## monoclinic Zn2CdMgTe2Se2 (C2)
r²SCAN+D3(BJ) results
remark: doubtful: it includes the strain energy of another functional's geometry
formation energy from the elements: -0.78 eV per atom

## InBPSb (Pmm2)
DFT-LDA results
formation energy from the elements: 0.04 eV per atom

## trigonal Nb3ZrC2N2 (P3m1)
DFT (PBEsol) results
formation energy from the elements: -0.78 eV per atom

## ScInN2 (P2/m)
DFT-LDA results
formation energy from the elements: -1.13 eV per atom